Simulation summary

When rhombohedral V₂GaC (R3m) is calculated with PBEsol+DMFT, the largest long-lived d-shell local moment in the paramagnetic state is 0.129 μB, the instantaneous d-shell moment (maximum over sites) is 1.792 μB and the quasiparticle mass enhancement is 1.209. When orthorhombic Mo₂Co₅Pt (Amm2) is calculated with PBEsol+DMFT, the largest long-lived d-shell local moment in the paramagnetic state is 0.357 μB, the instantaneous d-shell moment (maximum over sites) is 1.782 μB and the quasiparticle mass enhancement is 1.589. When rhombohedral RhF₃ (rhodium trifluoride) (R3̄c) is calculated with PBEsol+DMFT, the largest long-lived d-shell local moment in the paramagnetic state is 0.009 μB and the instantaneous d-shell moment (maximum over sites) is 0.814 μB. We ran PBEsol+DMFT on tetragonal Ti₄PtAg (P4/mmm) and found that its largest long-lived d-shell local moment in the paramagnetic state is 0.109 μB, its instantaneous d-shell moment (maximum over sites) is 1.677 μB and its quasiparticle mass enhancement is 1.149. When half-Heusler ScPdSb (biaxially strained by +1.5% in the (001) plane, cell otherwise fixed) is calculated with PBEsol+DMFT, the largest long-lived d-shell local moment in the paramagnetic state is 0.000 μB and the instantaneous d-shell moment (maximum over sites) is 0.730 μB. When ScCoC2 (P4/nmm) is calculated with PBEsol+DMFT, the largest long-lived d-shell local moment in the paramagnetic state is 0.080 μB, the instantaneous d-shell moment (maximum over sites) is 1.415 μB and the quasiparticle mass enhancement is 1.188. We ran PBEsol+DMFT on AlB2-type vanadium diboride (P6/mmm) and found that its largest long-lived d-shell local moment in the paramagnetic state is 0.149 μB, its instantaneous d-shell moment (maximum over sites) is 1.762 μB and its quasiparticle mass enhancement is 1.184. When Fe4Al3 (I4/mmm) (+4.5% uniaxial strain along [001], other dimensions held) is calculated with PBEsol+DMFT, the largest long-lived d-shell local moment in the paramagnetic state is 1.619 μB, the instantaneous d-shell moment (maximum over sites) is 2.250 μB and the quasiparticle mass enhancement is 3.930.